Formula; Space group; System; Functional; Remark; Result
breaking of the silicon-silicon bond in Si(OH)3-SiH(SiH3)2 (a molecular model of silicon) by HF under aqueous conditions; -; associative pathway, 3 additional explicit waters, etchant concentration 1 mol/L; LC-ωPBE-D3(BJ)/SMD//B3LYP-D4; "this method missed its lab check; the change with temperature is unreliable"; log10(k_Eyring/s⁻¹) per bond at 80 °C with 1 mol/L etchant -0.6
inward migration of atomic sulfur at the (110) surface of tantalum; -; 1.6 S/nm², most stable site at depth ≤ 2.15 Å → most stable site at 2.15–4.3 Å depth; BEEF-vdW + harmonic transition-state theory on rescaled rev-vdW-DF2 geometries and vibrations; "not checked against measurements; a host atom moved far off its site; the saddle leads to a state with a displaced host atom"; "log₁₀(k/s⁻¹) at 200 °C -7.4; log₁₀(k/s⁻¹) at 300 °C -3.8; log₁₀(k/s⁻¹) at 400 °C -1.4"
interstitial H near the interfaces of the Hf0.5Zr0.5O2/SiO2/Si(001) structure; -; 1.3 Å into the amorphous SiO2 film, measured from interface 1 (top (001) surface of Si in contact with SiO2), bonds to Si: 1 at charge +1, 1 at charge -1; r²SCAN; "one site in one model; its rebonding leaves an atom further out short of a bond; not converged with the cell's size; the same calculation in HSE06 missed its lab check"; Et − Ev (+1/0), Si 0.17 eV
monoclinic ZrO2; P21/c; interstitial Zr, net spin 0 μB at charge 0 and 1 μB at charge -1, in a metastable form at charge 0; r²SCAN; such energies were too low in their lab check; E_abs for electron photoemission to the conduction band from q = -1 (vertical) 0.69 eV